Compound & Space group & Case & Method & Result \\
\hline
Ge2ZrNbO6 & P4/mmm & - & r2SCAN meta-GGA & electronic DOS in a window of about ±0.2 eV centered on the Fermi energy 0.358 states/eV per atom \\
Nb5CN4 & R-3m & - & DFT-LDA & electronic DOS in a window of about ±0.2 eV centered on the Fermi energy 0.421 states/eV per atom \\
InS & P63/mmc & - & DFT (PBEsol) & electronic DOS in a window of about ±0.2 eV centered on the Fermi energy 0.317 states/eV per atom \\
Ge & Ia-3 & - & DFT (PBEsol) & electronic DOS in a window of about ±0.2 eV centered on the Fermi energy 0.205 states/eV per atom \\
SnC & P63/mmc & - & PBE+D3(BJ) & electronic DOS in a window of about ±0.2 eV centered on the Fermi energy 0.018 states/eV per atom \\
beta-AgMgSb & P4/nmm & - & revPBE+D3(BJ) & electronic DOS in a window of about ±0.2 eV centered on the Fermi energy 0.293 states/eV per atom \\
InGa2Bi3 & P3m1 & +1.6% biaxial strain in the (0001) plane, other dimensions held & DFT (PBEsol) & electronic DOS in a window of about ±0.2 eV centered on the Fermi energy 0.131 states/eV per atom; strain-induced change in total energy 4.578 meV atom⁻¹; average in-plane stress (tensile positive) 1.360 GPa \\
Co5Pt2Cu & P3m1 & (0001)-plane biaxial strain: +1% & DFT (PBEsol) & electronic DOS in a window of about ±0.2 eV centered on the Fermi energy 0.911 states/eV per atom; spin polarization near E_F -62.09 %; largest single-site spin moment (m_max) 1.861 μB; average in-plane stress (tensile positive) 4.532 GPa \\
PtSi & Pm-3m & - & DFT (PBEsol) & electronic DOS in a window of about ±0.2 eV centered on the Fermi energy 0.354 states/eV per atom; Fermi-surface average of v_F 9.163 10⁵ m/s \\
SbNbS4 & P-6m2 & - & rVV10 & electronic DOS in a window of about ±0.2 eV centered on the Fermi energy 0.729 states/eV per atom; G_H 15.90 GPa; modulus of elasticity (Hill average) 42.56 GPa; elastic modulus C11 129.2 GPa; elastic modulus C12 45.35 GPa; elastic modulus C13 16.19 GPa \\
ThZn4C4 & I4/m & - & r2SCAN+SOC & electronic DOS in a window of about ±0.2 eV centered on the Fermi energy 0.741 states/eV per atom \\
Al2Cu & C2/m & - & DFT (PBEsol) & electronic DOS in a window of about ±0.2 eV centered on the Fermi energy 0.276 states/eV per atom \\
rutile NbO2 & - & under 9 GPa pressure & r2SCAN meta-GGA & electronic DOS in a window of about ±0.2 eV centered on the Fermi energy 0.426 states/eV per atom \\
Mn3PtNi2Sb3 & P3m1 & - & AM05 & electronic DOS in a window of about ±0.2 eV centered on the Fermi energy 0.252 states/eV per atom; spin polarization near E_F 89.91 %; largest single-site spin moment (m_max) 3.603 μB \\
AlB3N3Sb & P3m1 & - & PBE+D3(BJ) & electronic DOS in a window of about ±0.2 eV centered on the Fermi energy 0.109 states/eV per atom \\
AlCu & Pmmn & - & DFT (PBEsol) & electronic DOS in a window of about ±0.2 eV centered on the Fermi energy 0.254 states/eV per atom; directionally averaged bare plasma frequency 6.664 eV; direction-averaged ρλ 11.25 10⁻¹⁶ Ω m² \\